Calculations on Ge<sub>2</sub>Si<sub>3</sub> (space group R3m, No. 160) with r²SCAN yield a lattice parameter a of 3.907 Å, a lattice constant c of 47.83 Å, a theoretical density of 3.617 g/cm3 and a mean nearest-neighbour distance of 2.382 Å. With PBEsol+SOC, we obtain for Sr2BiSb2 (space group Immm) (on the lattice of Ba2BiSb2) a DOS near E<sub>F</sub> (about ±0.2 eV) of 0.401 states/eV per atom. With RS-DDH, we obtain for AlBN<sub>2</sub> (space group P-4m2, No. 115) a calculated E<sub>gap</sub> of 4.81 eV. Calculations on Hg5BeSe2Te4 (space group P3m1) with r²SCAN yield a volume per atom of 31.3 Å³ per atom. Calculations on the mercury zinc sulfide HgZnS<sub>2</sub> (space group Pna2<sub>1</sub>, No. 33) (+2% biaxial strain in the (001) plane) with r2SCAN+rVV10 yield a strain energy per atom of 6.605 meV per atom and an average in-plane stress (σ<sub>xx</sub> + σ<sub>yy</sub>)/2 (tensile > 0) of 2.356 GPa. With PBEsol, we obtain for MoSiB<sub>4</sub> (space group P6/mmm, No. 191) a compression modulus of 200 GPa. With PET-OMAD-S (machine-learned potential), we obtain for intermetallic Ti<sub>2</sub>TaNb<sub>3</sub> (space group Cmmm, No. 65) an enthalpy of formation of 0.04 eV/atom. Calculations on ilmenite-type lithium metaarsenate (space group R-3, No. 148) with GW (G₀W₀@r2SCAN) yield a calculated E<sub>gap</sub> of 6.70 eV. With r²SCAN, we obtain for Mg2AuAs (space group Fm-3m) (remark: without LO-TO splitting) a top zone-centre optical mode of 220 cm^-1. With B1WC, we obtain for inverse perovskite Ca<sub>3</sub>SnO a calculated direct band gap of 0.581 eV. With r²SCAN, we obtain for C15 TiCo<sub>2</sub> (space group Fd-3m, No. 227) (+3% biaxial strain in the (110) plane) a theoretical density of 7.450 g/cm3, a mean nearest-neighbour distance of 2.448 Å, a smallest first-neighbour distance of titanium of 2.703 Å, a longest Ti bond length in the first coordination shell of 2.915 Å and an out-of-plane strain ε<sub>⊥</sub> for the (110) orientation of -2.140 %. With SCAN+rVV10, we obtain for the hafnium platinum sulfide HfPt<sub>3</sub>S<sub>8</sub> (space group P-3m1, No. 164) a volume per atom of 19.4 Å³ per atom. Calculations on intermetallic HfTi<sub>3</sub>Cu<sub>2</sub> (space group P4mm, No. 99) with PET-OMat-S (machine-learned potential) yield an enthalpy of formation of -0.12 eV/atom. Calculations on CdZnSeTe (space group P3m1) (-4.5% biaxial strain in the (0001) plane) with LDA yield a volume per atom of 26.2 Å³ per atom. Calculations on the strontium calcium cadmium sulfide SrCaCdS<sub>3</sub> (space group C2/c, No. 15) with WC yield an electron effective mass m* of 0.25 m0. With PET-OMat-S (machine-learned potential), we obtain for PbHg<sub>3</sub>Se<sub>2</sub>Te<sub>2</sub> (space group Cm, No. 8) (remark: without LO-TO splitting) a top zone-centre optical mode of 159 cm^-1.